Relaxed structures from a DFT study of C on Hf's site near the interface of amorphous HfO2 on amorphous InGaZn4O7

They can include metastable forms and reference structures, such as a clean host or a free molecule. Learned potentials proposed many of the starting structures, and made any amorphous part.

A periodic cell (CGa11Hf39In11O157Zn44, charge +1, net moment 1 μB), relaxed in r2SCAN:
263
Lattice="11 0 0 0 11 0 0 0 26.5684" pbc="T T T"
O 4.4 8.563 0.071
O 2.929 6.402 0.62
O 10.928 7.098 0.577
In 1.501 2.526 0.824
O 9.701 9.494 0.909
O 6.735 8.969 0.953
Zn 7.318 7.114 1.149
Zn 0.123 10.797 1.091
O 6.162 5.544 1.326
O 1.883 9.962 1.27
Zn 5.868 1.782 1.447
O 1.207 4.468 1.419
Zn 2.866 8.339 1.394
O 5.153 10.965 1.522
In 7.959 10.504 1.619
O 10.845 1.58 2.015
Zn 4.402 5.984 1.972
Zn 3.301 0.038 2.118
Zn 10.126 7.898 2.211
O 7.775 1.44 2.318
O 2.617 1.843 2.453
O 5.361 3.245 2.577
Zn 5.509 9.14 2.56
O 8.871 4.113 2.7
Zn 6.899 4.348 2.72
Ga 9.28 2.35 2.79
O 8.388 7.245 2.811
O 4.191 7.789 2.839
Zn 1.431 5.156 3.171
O 3.412 5.411 3.598
O 0.086 6.486 3.647
O 7.019 9.951 3.61
Zn 0.963 1.827 3.701
In 3.715 3.201 3.756
O 10.24 9.164 3.917
O 3.967 10.557 3.975
In 9.002 5.703 4.145
Zn 5.756 0.234 4.405
O 1.688 3.521 4.406
O 9.941 1.853 4.523
O 7.05 4.86 4.644
Ga 3.588 7.036 4.593
O 2.165 8.346 4.567
Zn 8.19 8.726 4.554
Ga 0.379 7.935 4.762
Zn 10.127 10.92 4.766
O 1.258 0.279 5.059
O 5.012 2.056 5.05
Ga 2.733 10.022 5.167
Zn 6.37 3.336 5.523
O 8.217 7.174 5.705
O 5.026 7.379 5.693
Zn 1.019 4.696 5.89
O 10.013 4.943 5.871
Zn 9.55 3.042 6.12
Zn 6.48 6.125 6.106
O 8.851 10.31 6.11
O 2.372 6.085 6.262
O 5.986 10.825 6.398
Ga 1.174 1.347 6.608
O 0.046 7.877 6.557
O 7.757 2.388 6.75
Zn 4.688 1.305 6.806
Zn 5.353 8.954 6.78
O 0.479 3.004 6.898
O 5.334 4.501 6.918
O 3.297 9.454 6.873
Ga 7.678 0.463 6.952
O 2.846 1.088 7.324
In 9.42 6.549 7.346
Zn 10.241 9.524 7.39
Zn 3.682 5.296 7.486
Zn 1.992 7.672 7.503
O 10.974 0.358 7.609
O 7.595 5.52 8.064
O 6.33 8.339 8.411
Ga 2.652 10.455 8.44
In 6.55 3.66 8.481
O 5.194 2.02 8.56
Zn 0.62 3.853 8.696
O 10.645 5.525 8.73
O 1.344 9.133 8.681
O 7.652 0.263 8.766
O 9.398 8.354 8.779
O 2.582 4.159 8.899
O 3.482 6.938 8.883
Zn 3.283 2.363 9.238
Ga 0.147 0.919 9.362
Zn 4.627 8.414 9.516
O 4.123 10.282 9.628
Zn 5.695 0.514 9.68
O 1.964 0.813 9.701
In 6.714 6.498 9.688
O 10.568 2.59 9.759
In 7.762 9.367 9.847
O 5.334 4.911 10.112
In 10.989 8.882 10.305
O 10.043 10.838 10.313
Zn 8.272 1.353 10.433
In 3.282 5.524 10.44
O 7.309 3.096 10.485
Ga 10.261 5.841 10.464
O 8.43 6.082 10.944
O 6.062 8.094 10.943
O 6.92 -0.001 11.124
O 3.966 2.133 11.107
O 0.56 6.991 11.084
Zn 5.488 3.34 11.421
In 3.029 0.149 11.563
Zn 8.44 4.2 11.646
O 9.013 8.839 11.561
O 1.566 9.643 11.65
Zn 10.855 2.561 11.718
O 10.457 4.482 11.762
O 2.348 4.679 12.145
Zn 2.165 7.948 12.081
O 3.813 6.919 12.151
Zn 9.585 10.629 12.226
O 9.145 1.607 12.303
O 1.209 1.436 12.466
Zn 2.638 2.777 12.601
Zn 8.357 7.349 12.587
O 4.584 9.954 12.635
Ga 5.175 8.121 12.659
Zn 0.628 5.593 12.93
Zn 6.372 10.825 12.943
O 5.097 4.039 13.294
O 6.567 7.056 13.459
O 8.259 4.112 13.599
Zn 3.584 5.387 13.572
O 3.663 1.296 13.653
O 1.457 7.247 13.743
O 6.597 1.644 13.842
Ga 8.353 2.268 13.872
O 9.693 6.603 13.904
O 10.289 10.07 13.923
Zn 6.545 5.109 14.007
Zn 0.928 0.377 14.053
Zn 10.799 8.203 14.289
O 7.179 9.614 14.275
O 2.387 3.446 14.59
Zn 4.048 10.448 14.614
O 4.559 8.352 14.68
Hf 4.943 2.306 14.756
O 0.35 4.351 14.84
O 2.138 9.994 14.959
O 9.329 1.465 15.195
C 1.463 3.884 15.332
Hf 9.349 5.234 15.388
O 3.196 5.939 15.427
Hf 2.609 7.878 15.371
Hf 8.763 10.351 15.368
Hf 6.576 7.887 15.518
O 7.389 5.938 15.649
O 0.749 1.164 15.878
O 4.858 0.733 16.059
O 5.116 3.856 16.098
O 0.689 7.992 16.141
O 8.522 8.366 16.104
O 8.215 3.73 16.191
O 7.576 0.465 16.575
O 1.686 3.92 16.608
O 10.277 10.043 16.637
Hf 1.319 10.363 16.936
O 5.37 6.563 16.988
O 5.957 9.125 17.015
O 9.87 6.056 17.116
Hf 3.586 4.901 17.193
O 2.964 8.862 17.166
Hf 8.786 2.07 17.256
Hf 6.718 4.753 17.434
Hf 10.154 8.08 17.466
Hf 5.91 0.12 17.701
O 2.08 0.917 17.901
O 10.236 3.535 17.93
Hf 4.554 8.018 18.166
O 10.232 1.052 18.327
O 7.348 2.958 18.391
O 3.08 6.404 18.436
Hf 0.906 2.424 18.47
O 5.041 4.414 18.577
O 0.447 9.41 18.631
O 7.771 5.91 18.766
O 2.522 3.835 18.912
O 8.822 8.713 18.944
O 7.585 0.423 19.04
O 4.794 9.923 18.977
O 5.107 1.518 19.17
Hf 9.693 5.142 19.179
O 0.301 6.859 19.323
Hf 9.399 10.678 19.625
O 5.669 7.476 19.83
Hf 4.246 3.215 20.035
Hf 1.884 5.661 20.069
O 0.274 4.385 20.287
Hf 7.722 7.663 20.278
O 0.796 1.868 20.391
Hf 7.327 2.084 20.438
O 8.818 3.701 20.42
Hf 1.105 8.773 20.4
Hf 4.412 0.011 20.575
O 2.455 10.306 20.572
O 2.713 7.54 20.827
O 9.119 1.226 20.905
O 9.091 6.404 20.958
O 5.92 3.489 21.087
O 10.934 10.34 21.057
O 3.409 1.681 21.233
O 3.42 4.804 21.226
O 8.398 9.555 21.307
O 6.237 0.528 21.393
Hf 10.305 2.842 21.494
Hf 4.721 7.432 21.686
Hf 1.646 0.695 21.889
O 4.763 9.482 21.899
O 0.009 8.025 22.089
O 6.772 7.981 22.156
O 1.273 5.849 22.3
O 5.699 5.903 22.587
O 7.642 2.49 22.691
Hf 6.662 10.035 22.671
O 1.443 3.039 22.765
Hf 10.002 6.163 22.758
O 10.835 1.07 22.932
Hf 9.963 9.887 22.861
Hf 6.413 4.075 23.032
O 10.176 4.126 23.042
Hf 2.695 4.468 23.107
O 1.653 9.711 23.065
O 3.659 7.41 23.414
Hf 1.634 7.656 23.417
O 8.141 5.47 23.54
O 4.49 3.462 23.6
O 8.309 10.81 23.619
O 8.984 8.04 23.688
O 2.355 0.961 23.852
Hf 7.063 7.108 24.14
O 5.711 0.62 24.226
Hf 0.474 2.334 24.532
O 6.16 8.947 24.492
Hf 7.689 1.477 24.627
O 0.018 6.745 24.565
O 2.421 5.674 24.742
Zn 9.097 4.074 24.827
O 10.742 9.714 24.793
Hf 4.059 1.85 24.864
O 7.125 3.524 25.011
O 9.51 2.078 25.053
Hf 1.853 10.361 25.093
O 5.608 6.062 25.233
O 2.106 8.337 25.299
O 2.345 2.971 25.473
Hf 3.9 7.08 25.468
O 10.956 4.105 25.62
Hf 9.869 8.122 25.704
O 3.677 0.007 25.79
O 8.153 7.121 25.933
O 0.816 0.892 26.075
Hf 5.566 10.162 26.083
O 7.267 0.386 26.327
Zn 5.902 4.366 26.323
Hf 1.056 5.641 26.337
O 5.021 2.606 26.416

A periodic cell (CGa11Hf39In11O157Zn44, charge +1, net moment 1 μB), relaxed in r2SCAN:
263
Lattice="11 0 0 0 11 0 0 0 26.5684" pbc="T T T"
O 4.388 8.57 0.079
O 2.919 6.412 0.619
O 10.92 7.105 0.573
In 1.493 2.526 0.815
O 6.729 8.975 0.947
O 9.697 9.502 0.9
Zn 7.315 7.12 1.145
Zn 0.127 10.798 1.082
O 6.157 5.551 1.326
O 1.869 9.96 1.326
Zn 5.858 1.787 1.44
O 1.203 4.469 1.419
Zn 2.855 8.343 1.404
O 5.141 10.97 1.523
In 7.954 10.51 1.609
O 10.841 1.583 2.006
Zn 4.395 5.987 1.969
Zn 3.292 0.041 2.134
Zn 10.129 7.903 2.211
O 7.769 1.444 2.312
O 2.61 1.851 2.449
O 5.357 3.252 2.57
Zn 5.504 9.14 2.552
O 8.868 4.117 2.7
Zn 6.895 4.355 2.721
Ga 9.276 2.353 2.781
O 8.386 7.247 2.811
O 4.192 7.788 2.842
Zn 1.423 5.149 3.176
O 3.405 5.409 3.596
O 7.018 9.949 3.602
Zn 0.958 1.826 3.7
O 0.08 6.48 3.656
In 3.711 3.202 3.752
O 10.239 9.151 3.921
O 3.96 10.556 3.987
In 9.004 5.7 4.151
Zn 5.753 0.231 4.398
O 1.684 3.517 4.413
O 9.936 1.851 4.513
Zn 8.182 8.701 4.523
O 7.05 4.864 4.647
Ga 3.589 7.032 4.592
O 2.163 8.335 4.564
Zn 10.123 10.917 4.741
Ga 0.379 7.924 4.776
O 5.012 2.054 5.039
O 1.246 0.272 5.06
Ga 2.72 10.012 5.168
Zn 6.36 3.341 5.518
O 8.233 7.173 5.708
O 5.027 7.37 5.691
Zn 1.019 4.673 5.907
O 10.016 4.935 5.882
Zn 9.543 3.035 6.115
Zn 6.487 6.124 6.121
O 8.85 10.334 6.097
O 2.36 6.071 6.274
O 5.978 10.82 6.392
Ga 1.165 1.32 6.622
O 0.058 7.886 6.577
O 7.75 2.388 6.745
Zn 4.677 1.302 6.791
Zn 5.344 8.951 6.768
Ga 7.665 0.469 6.94
O 0.458 2.973 6.909
O 5.324 4.488 6.917
O 3.28 9.437 6.874
O 2.845 1.076 7.323
In 9.43 6.534 7.36
Zn 10.188 9.522 7.367
Zn 3.671 5.276 7.495
Zn 1.981 7.646 7.538
O 0.029 0.29 7.654
O 7.589 5.511 8.046
O 6.321 8.318 8.39
Ga 2.661 10.436 8.439
O 5.201 2 8.546
In 6.542 3.646 8.476
Zn 0.593 3.816 8.716
O 7.665 0.248 8.755
O 10.635 5.499 8.761
O 9.386 8.35 8.758
O 1.421 9.076 8.794
O 2.561 4.131 8.904
O 3.486 6.888 8.887
Zn 3.293 2.353 9.242
Ga 0.178 0.882 9.407
Zn 4.615 8.372 9.496
O 4.159 10.26 9.614
Zn 5.727 0.512 9.673
O 1.998 0.777 9.711
In 6.719 6.456 9.69
O 10.527 2.537 9.765
In 7.721 9.329 9.809
O 5.335 4.878 10.109
In 10.951 8.877 10.31
Zn 8.297 1.363 10.384
O 10.062 10.807 10.353
O 7.316 3.084 10.471
In 3.285 5.479 10.459
Ga 10.286 5.819 10.508
O 8.437 6.047 10.947
O 6.042 8.035 10.919
O 3.995 2.12 11.096
O 0.554 7.023 11.069
O 6.953 10.975 11.126
Zn 5.5 3.323 11.44
In 3.153 0.13 11.521
O 8.948 8.779 11.519
Zn 10.803 2.514 11.747
Zn 8.435 4.179 11.659
O 10.463 4.452 11.785
O 1.589 9.679 11.826
O 2.333 4.608 12.134
Zn 2.115 7.884 12.071
O 3.776 6.878 12.162
Zn 9.328 10.581 12.207
O 9.081 1.573 12.311
O 1.184 1.396 12.4
Zn 8.337 7.298 12.59
Ga 5.159 8.063 12.634
O 4.625 9.89 12.597
Zn 2.579 2.699 12.664
Zn 6.351 10.827 12.952
Zn 0.664 5.41 13.068
O 5.105 4.021 13.299
O 6.545 7.049 13.473
Zn 0.982 10.828 13.497
O 3.683 1.176 13.584
O 8.237 4.09 13.603
Zn 3.518 5.243 13.627
O 1.423 7.186 13.745
O 10.216 9.952 13.83
O 6.519 1.642 13.854
Ga 8.277 2.251 13.872
O 9.646 6.542 13.927
Zn 6.537 5.091 14.056
Zn 10.745 8.105 14.317
O 7.209 9.622 14.273
O 2.543 3.429 14.604
Zn 4.043 10.417 14.602
O 4.54 8.375 14.691
Hf 4.832 2.308 14.753
O 0.382 4.325 14.836
O 2.075 10.02 14.934
O 9.263 1.464 15.191
Hf 2.612 7.819 15.316
C 1.405 3.476 15.382
Hf 9.395 5.163 15.41
O 3.227 5.947 15.447
Hf 8.797 10.372 15.357
O 0.765 2.253 15.479
Hf 6.6 7.895 15.518
O 7.417 5.95 15.654
O 4.814 0.739 16.068
O 5.119 3.858 16.099
O 0.707 7.956 16.142
O 8.543 8.407 16.13
O 8.175 3.733 16.197
O 10.402 10.09 16.531
O 7.57 0.421 16.601
O 1.76 3.834 16.671
Hf 1.401 10.227 16.93
O 5.412 6.581 16.984
O 5.951 9.128 17.01
O 9.87 6.078 17.123
O 2.976 8.841 17.123
Hf 3.553 4.861 17.176
Hf 8.723 2.069 17.259
Hf 6.7 4.778 17.43
Hf 10.155 8.087 17.451
O 1.886 0.99 17.587
Hf 5.885 0.119 17.692
O 10.197 3.572 17.907
Hf 4.565 7.995 18.159
O 10.181 1.08 18.297
Hf 0.875 2.496 18.395
O 7.319 2.977 18.41
O 3.08 6.398 18.421
O 5.021 4.42 18.575
O 0.478 9.387 18.604
O 7.765 5.937 18.771
O 8.845 8.744 18.94
O 2.509 3.842 18.961
O 4.761 9.92 18.96
O 7.555 0.452 19.057
O 5.054 1.52 19.152
Hf 9.677 5.174 19.183
O 0.295 6.873 19.337
Hf 9.377 10.721 19.624
O 5.669 7.488 19.827
Hf 4.24 3.229 20.04
Hf 1.888 5.669 20.062
O 0.796 1.875 20.34
O 0.264 4.404 20.272
Hf 7.722 7.692 20.274
O 8.816 3.719 20.422
Hf 1.091 8.771 20.401
Hf 7.322 2.11 20.452
O 2.437 10.329 20.524
Hf 4.402 0.015 20.566
O 2.706 7.555 20.82
O 9.114 1.25 20.915
O 9.078 6.427 20.963
O 10.916 10.345 21.035
O 5.912 3.508 21.093
O 3.407 1.686 21.236
O 3.43 4.841 21.238
O 8.38 9.577 21.3
O 6.22 0.541 21.39
Hf 10.326 2.86 21.468
Hf 4.716 7.434 21.684
Hf 1.635 0.714 21.85
O 4.745 9.486 21.893
O 10.994 8.035 22.09
O 6.763 8 22.15
O 1.26 5.859 22.3
O 5.711 5.921 22.596
O 7.613 2.493 22.699
O 1.437 3.054 22.742
Hf 6.639 10.052 22.673
Hf 9.995 6.166 22.759
Hf 9.946 9.898 22.845
O 10.834 1.078 22.913
Hf 6.403 4.086 23.042
O 10.172 4.126 23.034
O 1.66 9.716 23.028
Hf 2.687 4.485 23.106
O 3.647 7.398 23.404
Hf 1.623 7.665 23.41
O 4.481 3.476 23.601
O 8.141 5.474 23.551
O 8.296 10.815 23.619
O 8.971 8.05 23.683
O 2.349 0.974 23.826
Hf 7.054 7.118 24.132
O 5.699 0.621 24.221
Hf 0.465 2.343 24.513
O 6.136 8.95 24.491
Hf 7.679 1.485 24.626
O 0.01 6.755 24.563
O 2.41 5.682 24.747
Zn 9.091 4.08 24.826
O 10.742 9.716 24.769
Hf 4.048 1.855 24.854
O 9.505 2.08 25.042
O 7.118 3.53 25.019
Hf 1.843 10.377 25.049
O 5.598 6.071 25.234
O 2.107 8.358 25.283
O 2.333 2.976 25.459
Hf 3.89 7.091 25.466
O 10.947 4.109 25.616
Hf 9.861 8.132 25.697
O 3.659 0.011 25.78
O 8.147 7.132 25.929
O 0.811 0.893 26.059
Hf 5.549 10.168 26.083
O 7.25 0.394 26.325
Zn 5.89 4.373 26.325
Hf 1.046 5.644 26.339
O 5.005 2.611 26.41

A periodic cell (CGa11Hf39In11O157Zn44, charge +2), relaxed in r2SCAN:
263
Lattice="11 0 0 0 11 0 0 0 26.5684" pbc="T T T"
O 4.402 8.601 0.109
O 2.963 6.458 0.641
O 10.951 7.105 0.567
In 1.424 2.531 0.864
O 9.692 9.474 0.912
O 6.739 8.942 0.956
Zn 7.33 7.098 1.138
Zn 0.106 10.789 1.056
O 6.168 5.542 1.315
O 1.885 9.985 1.258
Zn 5.918 1.784 1.444
Zn 2.865 8.363 1.421
O 1.286 4.492 1.477
O 5.187 10.973 1.512
In 7.973 10.48 1.641
O 10.822 1.564 2.029
Zn 4.406 5.998 1.975
Zn 3.315 0.061 2.083
Zn 10.141 7.898 2.201
O 7.764 1.428 2.338
O 2.611 1.843 2.462
O 5.362 3.261 2.531
Zn 5.506 9.134 2.56
O 8.863 4.113 2.695
Zn 6.901 4.364 2.721
Ga 9.268 2.349 2.803
O 8.397 7.234 2.787
O 4.204 7.789 2.859
Zn 1.455 5.179 3.225
O 3.448 5.405 3.612
O 0.094 6.506 3.641
O 7.032 9.935 3.595
Zn 0.968 1.838 3.71
In 3.714 3.204 3.739
O 10.242 9.17 3.912
O 3.992 10.557 3.938
In 9.024 5.714 4.136
Zn 5.781 0.247 4.366
O 1.701 3.524 4.426
O 9.953 1.867 4.526
O 2.18 8.356 4.544
O 7.055 4.877 4.624
Ga 3.6 7.032 4.616
Zn 8.212 8.761 4.585
Zn 10.159 10.934 4.747
Ga 0.397 7.953 4.757
O 1.274 0.287 5.049
O 5.043 2.069 4.994
Ga 2.753 10.033 5.132
Zn 6.388 3.345 5.516
O 8.232 7.181 5.685
O 5.05 7.381 5.698
Zn 1.037 4.704 5.911
O 10.033 4.964 5.862
Zn 9.574 3.064 6.122
Zn 6.507 6.134 6.121
O 8.86 10.333 6.076
O 2.387 6.108 6.241
O 6.018 10.839 6.353
Ga 1.193 1.363 6.596
O 0.071 7.906 6.553
Zn 4.714 1.301 6.749
O 7.779 2.417 6.719
Zn 5.372 8.978 6.751
O 3.325 9.486 6.839
Ga 7.694 0.496 6.929
O 0.487 3.014 6.902
O 5.351 4.522 6.881
O 2.877 1.127 7.293
In 9.447 6.573 7.347
Zn 10.241 9.56 7.36
Zn 3.709 5.329 7.465
Zn 1.99 7.679 7.521
O 0.018 0.36 7.609
O 7.592 5.557 8.003
O 6.349 8.354 8.371
Ga 2.691 10.474 8.399
O 5.247 2.043 8.469
In 6.583 3.684 8.455
O 7.7 0.311 8.739
Zn 0.607 3.858 8.71
O 10.645 5.529 8.725
O 9.398 8.393 8.722
O 1.409 9.149 8.712
O 3.497 6.932 8.839
O 2.587 4.161 8.883
Zn 3.328 2.374 9.155
Ga 0.203 0.933 9.367
Zn 4.642 8.406 9.467
O 4.178 10.288 9.584
Zn 5.709 0.634 9.729
O 2.022 0.819 9.671
In 6.744 6.503 9.669
O 10.57 2.582 9.762
In 7.734 9.404 9.774
O 5.352 4.916 10.065
In 10.963 8.929 10.266
O 10.091 10.864 10.316
Zn 8.352 1.421 10.373
O 7.371 3.147 10.444
In 3.295 5.512 10.405
Ga 10.316 5.877 10.477
O 8.463 6.106 10.902
O 0.628 7.069 10.934
O 6.051 8.083 10.903
O 4.148 2.04 10.965
O 6.973 0.044 11.105
Zn 5.582 3.359 11.397
In 3.172 0.1 11.461
O 8.961 8.862 11.471
Zn 10.898 2.578 11.745
Zn 8.464 4.264 11.687
O 10.494 4.509 11.732
O 1.593 9.717 11.771
Zn 2.09 7.918 12.038
O 2.41 4.546 12.146
O 3.774 6.903 12.076
Zn 9.418 10.644 12.185
O 9.172 1.646 12.289
O 1.306 1.483 12.409
Zn 2.834 2.687 12.479
Zn 8.263 7.396 12.514
Ga 5.162 8.072 12.623
O 4.654 9.922 12.614
Zn 6.42 10.845 12.932
Zn 0.744 5.298 13.106
O 5.085 3.962 13.22
O 6.517 7.015 13.42
O 3.786 1.304 13.53
Zn 3.686 5.357 13.452
O 8.177 4.152 13.613
Zn 1.072 10.935 13.555
O 1.416 7.143 13.659
O 10.289 10.044 13.806
O 6.672 1.602 13.88
Ga 8.393 2.319 13.858
O 9.454 6.821 13.931
Zn 6.462 5.044 14.179
Zn 10.793 8.162 14.214
O 7.282 9.622 14.253
O 0.003 4.519 14.636
Zn 4.054 10.368 14.555
O 4.581 8.28 14.658
Hf 4.981 2.236 14.797
O 2.159 9.785 14.782
O 9.35 1.512 15.198
Hf 9.4 5.338 15.337
O 3.179 5.78 15.265
Hf 2.59 7.743 15.27
Hf 6.667 7.964 15.427
Hf 8.883 10.402 15.369
O 1.765 1.124 15.51
O 7.322 6.045 15.718
O 3.061 2.94 15.823
O 5.423 3.951 15.884
O 4.9 0.582 16
C 1.92 2.298 15.968
O 0.698 7.848 16.062
O 8.586 8.484 16.172
O 8.312 3.85 16.263
O 10.527 10.11 16.479
O 1.018 2.891 16.623
O 7.666 0.407 16.667
Hf 1.502 10.297 16.863
Hf 3.662 4.836 17.018
O 5.198 6.359 17.062
O 2.977 8.787 17.058
O 5.936 8.957 17.052
Hf 8.842 2.13 17.178
O 9.854 6.071 17.215
Hf 6.73 4.74 17.397
Hf 10.225 8.062 17.428
Hf 5.913 10.961 17.686
O 1.935 0.758 18.112
Hf 4.446 7.883 18.179
O 7.302 2.803 18.303
O 10.158 3.51 18.281
O 2.944 6.249 18.296
O 10.103 0.976 18.353
O 4.964 4.162 18.429
O 0.577 9.305 18.538
Hf 0.787 2.273 18.656
O 7.682 5.893 18.811
O 4.66 9.85 18.939
O 2.293 3.777 19.006
O 8.903 8.643 18.971
O 7.388 0.146 19.135
O 5.094 1.447 19.176
Hf 9.579 5.185 19.252
O 0.281 6.822 19.373
Hf 9.272 10.602 19.648
O 5.628 7.43 19.818
Hf 4.133 3.172 19.995
Hf 1.844 5.641 20.044
Hf 7.15 1.99 20.268
Hf 7.67 7.676 20.274
Hf 1.071 8.748 20.364
O 8.55 3.698 20.485
Hf 4.341 10.956 20.546
O 0.564 1.983 20.629
O 2.759 7.537 20.604
O 2.388 10.277 20.637
O 10.935 4.655 20.78
O 8.909 1.15 20.875
O 8.971 6.42 21.008
O 10.858 10.316 21.041
O 3.285 1.651 21.133
O 5.823 3.356 21.095
O 3.502 4.875 21.133
O 8.33 9.526 21.328
O 6.119 0.54 21.463
Hf 9.914 2.759 21.622
Hf 4.698 7.402 21.661
Hf 1.563 0.692 21.899
O 4.723 9.438 21.89
O 10.965 7.966 22.083
O 6.718 7.962 22.154
O 1.415 5.923 22.316
Hf 10.238 5.904 22.503
O 5.737 5.856 22.592
O 7.866 2.531 22.746
Hf 6.625 10.032 22.691
Hf 6.497 4.04 22.93
Hf 9.937 9.848 22.901
O 10.812 1.105 23.016
O 1.731 3.197 22.987
Hf 2.936 4.647 23.114
O 1.537 9.731 23.079
O 10.315 3.934 23.248
O 3.58 7.284 23.354
O 8.275 5.444 23.5
Hf 1.551 7.694 23.472
O 4.616 3.467 23.634
O 8.299 10.865 23.593
O 2.387 0.949 23.822
O 8.868 8.227 23.789
Hf 7.118 7.077 24.098
O 5.738 0.608 24.262
Hf 0.534 2.453 24.519
O 10.976 6.707 24.499
O 6.086 8.894 24.492
Hf 7.726 1.457 24.685
O 2.467 5.651 24.839
O 10.753 9.682 24.831
Hf 4.047 1.872 24.855
Zn 9.107 4.108 24.885
O 7.148 3.553 24.987
Hf 1.834 10.41 25.103
O 9.508 2.145 25.157
O 5.612 6.095 25.233
O 2.153 8.382 25.293
Hf 3.915 7.131 25.461
O 2.415 2.891 25.619
Hf 9.846 8.084 25.68
O 3.685 0.038 25.797
O 10.993 4.089 25.76
O 8.152 7.025 25.935
O 0.779 0.905 26.059
Hf 5.569 10.168 26.06
O 7.31 0.338 26.344
Zn 5.923 4.418 26.273
O 5.176 2.609 26.384
Hf 1.097 5.644 26.398
